{"formula": "BeCdSe₂", "sg": "Pna2₁, no. 33", "case": "(100)-oriented surface, 16.8 Å thick film", "xc": "HISS", "IP [eV]": 6.71}
{"formula": "CdHg₂Se₂Te", "sg": "Cmc2₁, no. 36", "case": "(100)-oriented surface, 6.6 Å thick film", "xc": "DFT (LDA)", "IP [eV]": 5.71}
{"formula": "YInI6", "case": "neutral Y vacancy in a sheet, 32-atom cell", "xc": "DFT-r2SCAN", "IP [eV]": 6.60}
{"formula": "chalcopyrite CuGaTe2", "sg": "I-42d", "case": "(110) surface, 6.4 Å film", "xc": "DFT-HSE06", "IP [eV]": 5.45}
{"formula": "BiGaO₃", "sg": "P2₁/c, no. 14", "case": "(001)-oriented surface, 11.3 Å thick film", "xc": "vdW-DF-C09", "IP [eV]": 5.80}
{"formula": "wurtzite LiBr", "sg": "P6₃mc, no. 186", "case": "(101̄0)-oriented surface, 14.3 Å thick film", "xc": "DFT (LDA)", "IP [eV]": 7.47}
{"formula": "Pb₅Sn₂S₇", "sg": "P1̄, no. 2", "case": "(001)-oriented surface, 9.2 Å thick film", "xc": "DFT-HSE06", "IP [eV]": 4.94}
{"formula": "Fr₂Se", "sg": "Fm3̄m, no. 225", "case": "(110)-oriented surface, 11.9 Å thick film", "xc": "DFT-r2SCAN", "IP [eV]": 3.07}
{"formula": "CuHfNS", "sg": "R3̄m, no. 166", "case": "(112̄0)-oriented surface, 5.4 Å thick film", "xc": "DFT-PBEsol", "IP [eV]": 4.78}
{"formula": "AlB₂PAs₂", "sg": "Imm2, no. 44", "case": "(100)-oriented surface, 8.8 Å thick film", "xc": "HSE12s", "IP [eV]": 5.88}
{"formula": "rock-salt SrS", "sg": "Fm-3m", "case": "(001) surface, 17.9 Å film", "xc": "AM05", "IP [eV]": 4.19}
{"formula": "Ag2CdSiSeTe3", "sg": "Cm", "case": "(010) surface, 17.5 Å film", "xc": "DFT-r2SCAN", "IP [eV]": 5.41}